Relaxed structures from a DFT study of AlCl3 adsorbed on Al-terminated Al3Ta(110) precovered with 8.6 F per nm²

They can include metastable forms and reference structures, such as a clean host or a free molecule. Learned potentials proposed many of the starting structures, and made any amorphous part.

A slab (Al66F12Ta18), relaxed in rev-vdW-DF2 with the first 48 atoms held:
96
Lattice="10.8783 0 0 -2.7196 12.8247 0 0 0 22.5" pbc="T T F"
Al 1.36 2.138 6
Al 4.079 2.138 6
Al 6.799 2.138 6
Al 9.518 2.138 6
Al -1.36 6.412 6
Al 1.36 6.412 6
Al 4.079 6.412 6
Al 6.799 6.412 6
Al -1.36 10.687 6
Al 1.36 10.687 6
Al 4.079 10.687 6
Al 6.799 10.687 6
Al 0 0 7.36
Ta 2.72 0 7.36
Al 5.439 0 7.36
Ta 8.159 0 7.36
Ta 0 4.275 7.36
Al 2.72 4.275 7.36
Ta 5.439 4.275 7.36
Al 8.159 4.275 7.36
Al 0 8.55 7.36
Ta 2.72 8.55 7.36
Al 5.439 8.55 7.36
Ta 8.159 8.55 7.36
Al 1.36 2.138 8.72
Al 4.079 2.138 8.72
Al 6.799 2.138 8.72
Al 9.518 2.138 8.72
Al -1.36 6.412 8.72
Al 1.36 6.412 8.72
Al 4.079 6.412 8.72
Al 6.799 6.412 8.72
Al -1.36 10.687 8.72
Al 1.36 10.687 8.72
Al 4.079 10.687 8.72
Al 6.799 10.687 8.72
Ta 0 0 10.079
Al 2.72 0 10.079
Ta 5.439 0 10.079
Al 8.159 0 10.079
Al 0 4.275 10.079
Ta 2.72 4.275 10.079
Al 5.439 4.275 10.079
Ta 8.159 4.275 10.079
Ta 0 8.55 10.079
Al 2.72 8.55 10.079
Ta 5.439 8.55 10.079
Al 8.159 8.55 10.079
Al 1.359 2.138 11.458
Al 4.079 2.138 11.458
Al 6.798 2.138 11.459
Al 9.518 2.138 11.458
Al -1.36 6.413 11.459
Al 1.359 6.413 11.458
Al 4.079 6.413 11.459
Al 6.799 6.413 11.458
Al -1.36 10.688 11.458
Al 1.359 10.688 11.459
Al 4.079 10.688 11.458
Al 6.798 10.688 11.459
Ta 2.72 0 12.713
Ta 8.159 0 12.713
Ta 0 4.275 12.713
Ta 5.44 4.276 12.713
Ta 2.72 8.55 12.713
Ta 8.159 8.55 12.713
Al 0 0.002 12.894
Al 5.439 0.001 12.894
Al 2.72 4.276 12.894
Al 8.159 4.277 12.894
Al 0 8.551 12.894
Al 5.439 8.551 12.894
Al 1.366 2.135 14.221
Al 4.086 2.143 14.221
Al 6.806 2.135 14.221
Al 9.525 2.144 14.221
Al -1.353 6.41 14.221
Al 1.366 6.419 14.22
Al 4.086 6.41 14.221
Al 6.806 6.42 14.221
Al -1.354 10.693 14.22
Al 1.366 10.685 14.221
Al 4.086 10.693 14.221
Al 6.805 10.685 14.221
F 0.005 1.828 15.452
F 5.444 1.828 15.451
F 2.725 2.454 15.451
F 8.164 2.454 15.451
F 2.725 6.103 15.452
F 8.164 6.103 15.452
F 0.006 6.729 15.451
F 5.445 6.729 15.451
F 0.005 10.378 15.452
F 5.444 10.377 15.452
F 2.725 11.004 15.451
F 8.164 11.004 15.451

A slab (Al66F12Ta18), relaxed in rev-vdW-DF2 with the first 48 atoms held:
96
Lattice="10.8783 0 0 -2.7196 12.8247 0 0 0 22.5" pbc="T T F"
Al 1.36 2.138 6
Al 4.079 2.138 6
Al 6.799 2.138 6
Al 9.518 2.138 6
Al -1.36 6.412 6
Al 1.36 6.412 6
Al 4.079 6.412 6
Al 6.799 6.412 6
Al -1.36 10.687 6
Al 1.36 10.687 6
Al 4.079 10.687 6
Al 6.799 10.687 6
Al 0 0 7.36
Ta 2.72 0 7.36
Al 5.439 0 7.36
Ta 8.159 0 7.36
Ta 0 4.275 7.36
Al 2.72 4.275 7.36
Ta 5.439 4.275 7.36
Al 8.159 4.275 7.36
Al 0 8.55 7.36
Ta 2.72 8.55 7.36
Al 5.439 8.55 7.36
Ta 8.159 8.55 7.36
Al 1.36 2.138 8.72
Al 4.079 2.138 8.72
Al 6.799 2.138 8.72
Al 9.518 2.138 8.72
Al -1.36 6.412 8.72
Al 1.36 6.412 8.72
Al 4.079 6.412 8.72
Al 6.799 6.412 8.72
Al -1.36 10.687 8.72
Al 1.36 10.687 8.72
Al 4.079 10.687 8.72
Al 6.799 10.687 8.72
Ta 0 0 10.079
Al 2.72 0 10.079
Ta 5.439 0 10.079
Al 8.159 0 10.079
Al 0 4.275 10.079
Ta 2.72 4.275 10.079
Al 5.439 4.275 10.079
Ta 8.159 4.275 10.079
Ta 0 8.55 10.079
Al 2.72 8.55 10.079
Ta 5.439 8.55 10.079
Al 8.159 8.55 10.079
Al 1.351 6.425 11.433
Al 6.8 6.39 11.437
Al 9.498 6.395 11.427
Al 6.806 2.15 11.458
Al 9.525 2.146 11.455
Al 1.366 2.16 11.455
Al 4.087 2.162 11.454
Al 4.073 6.422 11.453
Al 1.355 10.707 11.458
Al 4.073 10.697 11.463
Al 6.791 10.668 11.503
Al -1.345 10.66 11.594
Ta -0.001 4.288 12.738
Ta 5.441 4.286 12.711
Ta 8.121 8.469 12.713
Ta 2.689 8.565 12.732
Al 0.02 0.047 12.782
Ta 2.735 0.069 12.759
Ta 5.481 12.823 12.751
Al 5.468 0.028 12.882
Al 2.735 4.304 12.856
Al 8.141 4.303 12.871
Al 5.382 8.508 12.9
Al -0.019 8.557 12.989
Al 1.324 6.386 14.124
Al 9.515 6.41 14.13
Al 1.377 2.238 14.233
Al 4.096 2.181 14.223
Al 6.813 2.154 14.225
Al 9.54 2.191 14.229
Al 4.061 6.37 14.245
Al 6.77 6.397 14.238
Al 1.302 10.692 14.202
Al 4.145 10.7 14.219
F 7.848 9.826 14.496
Al 6.817 11.301 14.633
Al -1.045 11.915 14.887
F 2.65 6.113 15.437
F 8.18 6.105 15.435
F 2.722 11.009 15.382
F 0.024 1.848 15.466
F 5.45 1.841 15.458
F 8.172 2.493 15.454
F 2.745 2.583 15.453
F 5.404 6.676 15.496
F 5.477 10.505 15.587
F -0.021 10.643 15.659
F 8.264 11.828 15.803

A slab (Al66F12Ta18), relaxed in rev-vdW-DF2 with the first 48 atoms held:
96
Lattice="10.8783 0 0 -2.7196 12.8247 0 0 0 22.5" pbc="T T F"
Al 1.36 2.138 6
Al 4.079 2.138 6
Al 6.799 2.138 6
Al 9.518 2.138 6
Al -1.36 6.412 6
Al 1.36 6.412 6
Al 4.079 6.412 6
Al 6.799 6.412 6
Al -1.36 10.687 6
Al 1.36 10.687 6
Al 4.079 10.687 6
Al 6.799 10.687 6
Al 0 0 7.36
Ta 2.72 0 7.36
Al 5.439 0 7.36
Ta 8.159 0 7.36
Ta 0 4.275 7.36
Al 2.72 4.275 7.36
Ta 5.439 4.275 7.36
Al 8.159 4.275 7.36
Al 0 8.55 7.36
Ta 2.72 8.55 7.36
Al 5.439 8.55 7.36
Ta 8.159 8.55 7.36
Al 1.36 2.138 8.72
Al 4.079 2.138 8.72
Al 6.799 2.138 8.72
Al 9.518 2.138 8.72
Al -1.36 6.412 8.72
Al 1.36 6.412 8.72
Al 4.079 6.412 8.72
Al 6.799 6.412 8.72
Al -1.36 10.687 8.72
Al 1.36 10.687 8.72
Al 4.079 10.687 8.72
Al 6.799 10.687 8.72
Ta 0 0 10.079
Al 2.72 0 10.079
Ta 5.439 0 10.079
Al 8.159 0 10.079
Al 0 4.275 10.079
Ta 2.72 4.275 10.079
Al 5.439 4.275 10.079
Ta 8.159 4.275 10.079
Ta 0 8.55 10.079
Al 2.72 8.55 10.079
Ta 5.439 8.55 10.079
Al 8.159 8.55 10.079
Al 6.809 6.405 11.44
Al 9.513 6.399 11.439
Al 1.359 10.691 11.438
Al 4.088 10.699 11.43
Al 1.357 2.143 11.456
Al 4.081 2.137 11.463
Al 6.784 2.155 11.464
Al 9.506 2.162 11.457
Al 1.372 6.428 11.46
Al 4.09 6.435 11.468
Al -1.359 10.664 11.494
Al 6.793 10.666 11.575
Ta 0.003 4.293 12.704
Ta 5.432 4.294 12.704
Ta 8.194 8.477 12.713
Al 10.859 0.044 12.796
Ta 8.138 0.061 12.757
Ta 2.746 8.581 12.769
Ta -0.039 12.809 12.758
Al 2.723 4.297 12.879
Al 8.15 4.321 12.867
Al 0.035 8.514 12.869
Al 5.482 8.57 12.917
Al 2.689 12.816 12.96
Al 1.318 10.667 14.13
Al 4.114 10.662 14.108
Al 1.335 2.212 14.214
Al 4.081 2.197 14.227
Al 6.779 2.208 14.224
Al 9.501 2.253 14.221
Al -1.314 6.385 14.228
Al 6.795 6.415 14.229
Al 1.376 6.391 14.262
Al 4.092 6.399 14.252
F 8.482 9.778 14.528
Al -1.377 11.255 14.635
Al 6.452 11.899 14.897
F 2.704 2.479 15.449
F 8.176 6.109 15.446
F -0.023 1.865 15.451
F 5.431 1.852 15.469
F 8.138 2.588 15.45
F 2.735 6.047 15.483
F 0.027 6.709 15.496
F 5.443 6.702 15.49
F -0.006 10.5 15.571
F 5.375 10.668 15.662
F 8.028 11.795 15.798

A slab (Al67Cl3F12Ta18), relaxed in rev-vdW-DF2 with the first 48 atoms held:
100
Lattice="10.8783 0 0 -2.7196 12.8247 0 0 0 27.5" pbc="T T F"
Al 1.36 2.138 6
Al 4.079 2.138 6
Al 6.799 2.138 6
Al 9.518 2.138 6
Al -1.36 6.412 6
Al 1.36 6.412 6
Al 4.079 6.412 6
Al 6.799 6.412 6
Al -1.36 10.687 6
Al 1.36 10.687 6
Al 4.079 10.687 6
Al 6.799 10.687 6
Al 0 0 7.36
Ta 2.72 0 7.36
Al 5.439 0 7.36
Ta 8.159 0 7.36
Ta 0 4.275 7.36
Al 2.72 4.275 7.36
Ta 5.439 4.275 7.36
Al 8.159 4.275 7.36
Al 0 8.55 7.36
Ta 2.72 8.55 7.36
Al 5.439 8.55 7.36
Ta 8.159 8.55 7.36
Al 1.36 2.138 8.72
Al 4.079 2.138 8.72
Al 6.799 2.138 8.72
Al 9.518 2.138 8.72
Al -1.36 6.412 8.72
Al 1.36 6.412 8.72
Al 4.079 6.412 8.72
Al 6.799 6.412 8.72
Al -1.36 10.687 8.72
Al 1.36 10.687 8.72
Al 4.079 10.687 8.72
Al 6.799 10.687 8.72
Ta 0 0 10.079
Al 2.72 0 10.079
Ta 5.439 0 10.079
Al 8.159 0 10.079
Al 0 4.275 10.079
Ta 2.72 4.275 10.079
Al 5.439 4.275 10.079
Ta 8.159 4.275 10.079
Ta 0 8.55 10.079
Al 2.72 8.55 10.079
Ta 5.439 8.55 10.079
Al 8.159 8.55 10.079
Al -1.358 6.423 11.45
Al -1.351 10.702 11.443
Al 4.091 10.671 11.409
Al 6.802 10.675 11.389
Al 1.361 2.15 11.463
Al 4.086 2.149 11.464
Al 9.514 2.116 11.513
Al 1.359 6.426 11.471
Al 4.068 6.444 11.473
Al 6.779 6.439 11.453
Al 1.364 10.701 11.474
Al 6.793 2.104 11.604
Ta 2.737 0.004 12.733
Ta -0.041 4.27 12.748
Ta 2.717 8.592 12.748
Ta 8.158 8.564 12.693
Ta 5.477 12.719 12.724
Ta 5.421 4.338 12.759
Al 8.139 4.32 12.784
Al 2.687 4.317 12.897
Al -0.006 8.583 12.883
Al 5.446 8.623 12.909
Al -2.658 12.816 12.866
Al 2.725 12.774 12.96
Al 4.124 10.658 14.134
Al 6.845 10.7 14.07
Al 4.136 2.116 14.198
Al 1.289 2.167 14.22
Al 4.06 6.47 14.243
Al 6.77 6.486 14.208
Al 9.502 6.466 14.208
Al -1.389 10.668 14.206
Al 1.361 6.486 14.26
Al 1.358 10.752 14.344
F 8.484 1.239 14.522
Al 9.488 2.729 14.634
Al 6.47 3.356 14.889
F 2.721 2.438 15.374
F 8.131 6.149 15.435
F 5.427 6.861 15.447
F -0.129 10.182 15.403
F 8.108 10.971 15.427
F 2.716 6.097 15.472
F -0.028 6.741 15.457
F -0.031 1.958 15.583
F 5.456 2.055 15.628
F 8.043 3.265 15.792
F 1.928 11.403 16.043
Cl 4.703 10.424 16.576
Al 2.686 10.689 17.486
Cl 1.825 8.794 17.788
Cl 2.727 12.134 18.997

A slab (Al67Cl3F12Ta18), relaxed in rev-vdW-DF2 with the first 48 atoms held:
100
Lattice="10.8783 0 0 -2.7196 12.8247 0 0 0 27.5" pbc="T T F"
Al 1.36 2.138 6
Al 4.079 2.138 6
Al 6.799 2.138 6
Al 9.518 2.138 6
Al -1.36 6.412 6
Al 1.36 6.412 6
Al 4.079 6.412 6
Al 6.799 6.412 6
Al -1.36 10.687 6
Al 1.36 10.687 6
Al 4.079 10.687 6
Al 6.799 10.687 6
Al 0 0 7.36
Ta 2.72 0 7.36
Al 5.439 0 7.36
Ta 8.159 0 7.36
Ta 0 4.275 7.36
Al 2.72 4.275 7.36
Ta 5.439 4.275 7.36
Al 8.159 4.275 7.36
Al 0 8.55 7.36
Ta 2.72 8.55 7.36
Al 5.439 8.55 7.36
Ta 8.159 8.55 7.36
Al 1.36 2.138 8.72
Al 4.079 2.138 8.72
Al 6.799 2.138 8.72
Al 9.518 2.138 8.72
Al -1.36 6.412 8.72
Al 1.36 6.412 8.72
Al 4.079 6.412 8.72
Al 6.799 6.412 8.72
Al -1.36 10.687 8.72
Al 1.36 10.687 8.72
Al 4.079 10.687 8.72
Al 6.799 10.687 8.72
Ta 0 0 10.079
Al 2.72 0 10.079
Ta 5.439 0 10.079
Al 8.159 0 10.079
Al 0 4.275 10.079
Ta 2.72 4.275 10.079
Al 5.439 4.275 10.079
Ta 8.159 4.275 10.079
Ta 0 8.55 10.079
Al 2.72 8.55 10.079
Ta 5.439 8.55 10.079
Al 8.159 8.55 10.079
Al 1.333 2.106 11.424
Al 4.074 2.113 11.445
Al 6.778 2.11 11.425
Al -1.354 10.704 11.391
Al 1.358 10.666 11.416
Al 4.07 10.676 11.424
Al 6.805 10.691 11.419
Al 9.507 2.103 11.529
Al -1.343 6.42 11.488
Al 1.379 6.406 11.499
Al 4.073 6.415 11.515
Al 6.808 6.447 11.535
Ta -0.059 4.241 12.682
Ta 8.262 8.644 12.701
Ta 0.006 12.814 12.704
Al 2.641 4.186 12.771
Ta 5.378 4.267 12.759
Al 8.086 4.253 12.812
Ta 2.736 8.562 12.787
Al 0.076 8.472 12.913
Al -2.699 12.769 12.934
Al 2.701 12.756 12.921
Ta 5.423 12.814 12.873
Al 5.549 8.483 13.143
Al 6.78 2.119 14.106
Al -1.265 10.639 14.075
Al 4.095 10.619 14.12
Al 6.897 10.623 14.119
Al 1.387 10.657 14.105
Al 1.364 2.086 14.181
Al 4.07 2.093 14.211
Al 0.971 6.095 14.29
F 8.546 7.042 14.375
Al 9.598 2.518 14.484
F 3.425 7.393 14.595
Al 3.85 5.637 14.7
F 5.994 7.468 14.743
Al 6.415 5.719 14.807
Al 9.346 5.44 14.948
F 0.085 1.693 15.45
F 5.443 1.806 15.415
F 2.716 2.466 15.421
F 0.062 10.456 15.418
F 2.243 5.536 15.532
Al 5.46 12.627 15.62
F 9.5 3.807 15.838
F -0.207 6.372 15.75
F 7.744 5.492 15.963
F 4.997 5.62 16.087
Cl 3.848 11.139 16.433
Cl 7.153 11.223 16.411
Cl 8.141 1.374 17.097

A slab (Al67Cl3F12Ta18), relaxed in rev-vdW-DF2 with the first 48 atoms held:
100
Lattice="10.8783 0 0 -2.7196 12.8247 0 0 0 27.5" pbc="T T F"
Al 1.36 2.138 6
Al 4.079 2.138 6
Al 6.799 2.138 6
Al 9.518 2.138 6
Al -1.36 6.412 6
Al 1.36 6.412 6
Al 4.079 6.412 6
Al 6.799 6.412 6
Al -1.36 10.687 6
Al 1.36 10.687 6
Al 4.079 10.687 6
Al 6.799 10.687 6
Al 0 0 7.36
Ta 2.72 0 7.36
Al 5.439 0 7.36
Ta 8.159 0 7.36
Ta 0 4.275 7.36
Al 2.72 4.275 7.36
Ta 5.439 4.275 7.36
Al 8.159 4.275 7.36
Al 0 8.55 7.36
Ta 2.72 8.55 7.36
Al 5.439 8.55 7.36
Ta 8.159 8.55 7.36
Al 1.36 2.138 8.72
Al 4.079 2.138 8.72
Al 6.799 2.138 8.72
Al 9.518 2.138 8.72
Al -1.36 6.412 8.72
Al 1.36 6.412 8.72
Al 4.079 6.412 8.72
Al 6.799 6.412 8.72
Al -1.36 10.687 8.72
Al 1.36 10.687 8.72
Al 4.079 10.687 8.72
Al 6.799 10.687 8.72
Ta 0 0 10.079
Al 2.72 0 10.079
Ta 5.439 0 10.079
Al 8.159 0 10.079
Al 0 4.275 10.079
Ta 2.72 4.275 10.079
Al 5.439 4.275 10.079
Ta 8.159 4.275 10.079
Ta 0 8.55 10.079
Al 2.72 8.55 10.079
Ta 5.439 8.55 10.079
Al 8.159 8.55 10.079
Al 1.369 6.408 11.428
Al 4.076 6.4 11.424
Al 6.809 6.424 11.449
Al -1.355 10.701 11.398
Al 6.793 2.143 11.455
Al 1.359 2.155 11.469
Al 4.061 2.153 11.464
Al 9.508 2.151 11.454
Al -1.342 6.432 11.459
Al 4.076 10.667 11.509
Al 6.8 10.698 11.466
Al 1.365 10.666 11.585
Ta 0 4.286 12.714
Ta 5.436 4.285 12.706
Ta 2.758 8.475 12.748
Ta 8.189 8.561 12.724
Ta 5.397 12.818 12.736
Ta 2.702 0.027 12.805
Al 5.412 0.025 12.809
Al 10.836 0.064 12.867
Al 2.709 4.336 12.922
Al 8.161 4.285 12.89
Al 5.515 8.51 12.874
Al 0.012 8.594 12.938
Al -1.354 10.734 14.032
Al 1.374 6.436 14.138
Al 4.109 6.396 14.137
Al 1.351 2.171 14.239
Al 6.785 2.169 14.214
Al 9.513 2.157 14.235
Al 4.063 2.253 14.226
Al -1.333 6.388 14.237
Al 6.802 6.378 14.246
Al 6.735 10.721 14.217
F 3.103 9.79 14.521
Al 4.084 11.291 14.633
Al 0.988 12.046 15.143
F 8.193 11.002 15.335
F -0.006 1.846 15.472
F 5.416 1.893 15.458
F 8.143 2.469 15.452
F 2.702 2.612 15.457
F 8.175 6.104 15.468
F 0.039 6.703 15.454
F 5.43 6.687 15.46
F 5.445 10.52 15.587
F 2.763 11.923 15.746
F 0.699 10.354 16.002
Cl 0.321 12.789 17.329
Al 0.437 10.58 17.769
Cl -1.417 9.761 18.279
Cl 2.181 10.063 18.798

A slab (Al67Cl3F12Ta18), relaxed in rev-vdW-DF2 with the first 48 atoms held:
100
Lattice="10.8783 0 0 -2.7196 12.8247 0 0 0 27.5" pbc="T T F"
Al 1.36 2.138 6
Al 4.079 2.138 6
Al 6.799 2.138 6
Al 9.518 2.138 6
Al -1.36 6.412 6
Al 1.36 6.412 6
Al 4.079 6.412 6
Al 6.799 6.412 6
Al -1.36 10.687 6
Al 1.36 10.687 6
Al 4.079 10.687 6
Al 6.799 10.687 6
Al 0 0 7.36
Ta 2.72 0 7.36
Al 5.439 0 7.36
Ta 8.159 0 7.36
Ta 0 4.275 7.36
Al 2.72 4.275 7.36
Ta 5.439 4.275 7.36
Al 8.159 4.275 7.36
Al 0 8.55 7.36
Ta 2.72 8.55 7.36
Al 5.439 8.55 7.36
Ta 8.159 8.55 7.36
Al 1.36 2.138 8.72
Al 4.079 2.138 8.72
Al 6.799 2.138 8.72
Al 9.518 2.138 8.72
Al -1.36 6.412 8.72
Al 1.36 6.412 8.72
Al 4.079 6.412 8.72
Al 6.799 6.412 8.72
Al -1.36 10.687 8.72
Al 1.36 10.687 8.72
Al 4.079 10.687 8.72
Al 6.799 10.687 8.72
Ta 0 0 10.079
Al 2.72 0 10.079
Ta 5.439 0 10.079
Al 8.159 0 10.079
Al 0 4.275 10.079
Ta 2.72 4.275 10.079
Al 5.439 4.275 10.079
Ta 8.159 4.275 10.079
Ta 0 8.55 10.079
Al 2.72 8.55 10.079
Ta 5.439 8.55 10.079
Al 8.159 8.55 10.079
Al 4.093 10.674 11.434
Al 6.795 10.673 11.44
Al 1.359 2.14 11.461
Al 9.522 2.117 11.496
Al 4.091 2.153 11.461
Al 1.354 6.414 11.463
Al 4.069 6.432 11.455
Al 6.786 6.431 11.458
Al 9.516 6.412 11.46
Al -1.351 10.692 11.451
Al 1.367 10.697 11.453
Al 6.788 2.127 11.569
Ta 5.416 4.338 12.748
Ta 2.716 8.573 12.695
Ta 8.162 8.559 12.7
Ta 0.019 12.811 12.741
Ta 5.475 12.763 12.722
Ta -0.042 4.252 12.759
Al 8.118 4.29 12.832
Al 0.008 8.555 12.876
Al 5.426 8.58 12.857
Al -2.669 12.783 12.875
Al 2.741 12.796 12.901
Al 2.692 4.296 12.957
Al 4.094 2.068 14.137
Al 1.35 2.132 14.206
Al 1.364 6.442 14.236
Al 4.086 6.458 14.209
Al 6.797 6.534 14.212
Al 9.492 6.47 14.218
Al -1.348 10.639 14.249
Al 6.858 10.613 14.222
Al 4.061 10.666 14.224
Al 1.371 10.659 14.251
F 8.499 1.154 14.524
Al 9.461 2.672 14.646
Al 6.31 3.43 15.112
F 5.659 1.731 15.268
F -0.017 6.747 15.436
F 5.441 6.888 15.424
F 5.458 10.415 15.425
F -0.032 1.881 15.53
F 8.134 6.131 15.454
F 2.741 6.256 15.463
F 0.011 10.327 15.47
F 2.723 10.959 15.485
F 8.183 10.985 15.479
F 8.03 3.225 15.764
Al 3.195 2.793 16.668
Cl 5.191 3.999 17.08
Cl 1.633 4.046 17.375
Cl 3.415 0.931 17.663

A slab (Al67Cl3F12Ta18), relaxed in rev-vdW-DF2 with the first 48 atoms held:
100
Lattice="10.8783 0 0 -2.7196 12.8247 0 0 0 27.5" pbc="T T F"
Al 1.36 2.138 6
Al 4.079 2.138 6
Al 6.799 2.138 6
Al 9.518 2.138 6
Al -1.36 6.412 6
Al 1.36 6.412 6
Al 4.079 6.412 6
Al 6.799 6.412 6
Al -1.36 10.687 6
Al 1.36 10.687 6
Al 4.079 10.687 6
Al 6.799 10.687 6
Al 0 0 7.36
Ta 2.72 0 7.36
Al 5.439 0 7.36
Ta 8.159 0 7.36
Ta 0 4.275 7.36
Al 2.72 4.275 7.36
Ta 5.439 4.275 7.36
Al 8.159 4.275 7.36
Al 0 8.55 7.36
Ta 2.72 8.55 7.36
Al 5.439 8.55 7.36
Ta 8.159 8.55 7.36
Al 1.36 2.138 8.72
Al 4.079 2.138 8.72
Al 6.799 2.138 8.72
Al 9.518 2.138 8.72
Al -1.36 6.412 8.72
Al 1.36 6.412 8.72
Al 4.079 6.412 8.72
Al 6.799 6.412 8.72
Al -1.36 10.687 8.72
Al 1.36 10.687 8.72
Al 4.079 10.687 8.72
Al 6.799 10.687 8.72
Ta 0 0 10.079
Al 2.72 0 10.079
Ta 5.439 0 10.079
Al 8.159 0 10.079
Al 0 4.275 10.079
Ta 2.72 4.275 10.079
Al 5.439 4.275 10.079
Ta 8.159 4.275 10.079
Ta 0 8.55 10.079
Al 2.72 8.55 10.079
Ta 5.439 8.55 10.079
Al 8.159 8.55 10.079
Al 9.519 2.128 11.442
Al -1.357 6.415 11.449
Al 4.094 6.43 11.436
Al 1.365 2.128 11.456
Al 6.813 2.151 11.486
Al 1.364 6.404 11.456
Al 6.803 6.43 11.456
Al -1.362 10.672 11.459
Al 1.362 10.68 11.463
Al 4.08 10.679 11.451
Al 6.796 10.678 11.451
Al 4.079 2.158 11.582
Ta 0.002 4.279 12.709
Ta 5.458 4.352 12.702
Ta 2.725 8.532 12.703
Ta 8.159 8.545 12.709
Ta -0.012 12.786 12.719
Ta 5.447 12.778 12.718
Al 5.482 0.034 12.918
Al 2.719 4.293 12.905
Al 8.169 4.306 12.882
Al -0.002 8.543 12.88
Al 5.438 8.516 12.89
Al 8.147 12.796 12.899
Al 9.515 2.167 14.146
Al 1.388 2.151 14.175
Al 6.548 2.334 14.209
Al 1.374 6.446 14.229
Al 9.513 6.427 14.224
Al 4.075 10.637 14.224
Al 6.809 10.638 14.233
Al -1.356 10.697 14.237
Al 1.34 10.654 14.217
Al 4.087 6.375 14.26
Al 6.79 6.404 14.254
Al 3.898 1.296 14.741
F 8.1 2.344 15.266
F -0.016 1.848 15.369
F 0.001 6.733 15.442
F 5.44 10.304 15.434
F 2.699 10.923 15.434
F 2.672 2.47 15.469
F 2.708 6.122 15.477
F 8.165 6.103 15.462
F 5.438 6.763 15.479
F -0.005 10.31 15.452
F 8.157 10.98 15.462
F 4.368 0.674 16.371
Cl 5.742 3.254 17.019
Cl 7.224 0.058 17.413
Al 5.477 1.219 17.719
Cl 4.405 0.997 19.501

A slab (Al67Cl3F12Ta18), relaxed in rev-vdW-DF2 with the first 48 atoms held:
100
Lattice="10.8783 0 0 -2.7196 12.8247 0 0 0 27.5" pbc="T T F"
Al 1.36 2.138 6
Al 4.079 2.138 6
Al 6.799 2.138 6
Al 9.518 2.138 6
Al -1.36 6.412 6
Al 1.36 6.412 6
Al 4.079 6.412 6
Al 6.799 6.412 6
Al -1.36 10.687 6
Al 1.36 10.687 6
Al 4.079 10.687 6
Al 6.799 10.687 6
Al 0 0 7.36
Ta 2.72 0 7.36
Al 5.439 0 7.36
Ta 8.159 0 7.36
Ta 0 4.275 7.36
Al 2.72 4.275 7.36
Ta 5.439 4.275 7.36
Al 8.159 4.275 7.36
Al 0 8.55 7.36
Ta 2.72 8.55 7.36
Al 5.439 8.55 7.36
Ta 8.159 8.55 7.36
Al 1.36 2.138 8.72
Al 4.079 2.138 8.72
Al 6.799 2.138 8.72
Al 9.518 2.138 8.72
Al -1.36 6.412 8.72
Al 1.36 6.412 8.72
Al 4.079 6.412 8.72
Al 6.799 6.412 8.72
Al -1.36 10.687 8.72
Al 1.36 10.687 8.72
Al 4.079 10.687 8.72
Al 6.799 10.687 8.72
Ta 0 0 10.079
Al 2.72 0 10.079
Ta 5.439 0 10.079
Al 8.159 0 10.079
Al 0 4.275 10.079
Ta 2.72 4.275 10.079
Al 5.439 4.275 10.079
Ta 8.159 4.275 10.079
Ta 0 8.55 10.079
Al 2.72 8.55 10.079
Ta 5.439 8.55 10.079
Al 8.159 8.55 10.079
Al 1.355 10.687 11.437
Al 4.084 10.688 11.439
Al 1.36 2.137 11.463
Al 4.084 2.136 11.465
Al 6.795 2.136 11.465
Al 9.518 2.136 11.461
Al -1.359 6.413 11.456
Al 1.361 6.415 11.462
Al 4.078 6.415 11.462
Al 6.798 6.413 11.455
Al -1.361 10.684 11.459
Al 6.8 10.685 11.459
Ta 0.001 4.277 12.71
Ta 5.439 4.286 12.707
Ta 8.158 8.547 12.709
Ta 2.719 8.577 12.723
Ta 0.002 12.816 12.72
Ta 5.438 12.817 12.721
Al 2.722 4.288 12.894
Al 8.157 4.284 12.891
Al -0.01 8.544 12.88
Al 5.448 8.544 12.88
Al -2.719 12.819 12.9
Al 2.72 12.793 12.916
Al 4.07 2.139 14.225
Al 6.811 2.134 14.225
Al 9.526 2.148 14.227
Al 1.353 2.152 14.226
Al -1.359 6.411 14.222
Al 1.362 6.427 14.23
Al 4.079 6.428 14.23
Al 6.798 6.411 14.223
Al -1.358 10.683 14.23
Al 1.36 10.658 14.183
Al 4.076 10.657 14.191
Al 6.797 10.682 14.229
F 0.001 1.816 15.449
F 5.44 1.875 15.429
F 2.71 2.499 15.429
F 8.169 2.503 15.429
F 2.719 6.103 15.449
F 8.159 6.103 15.446
F -0.002 6.733 15.447
F 5.441 6.736 15.448
F 0.014 10.299 15.414
F 5.428 10.3 15.415
F 8.158 10.979 15.453
F 2.731 11.055 15.663
Al 2.728 11.658 17.477
Cl 0.923 12.769 17.469
Cl 4.531 12.772 17.48
Cl 2.723 9.811 18.486
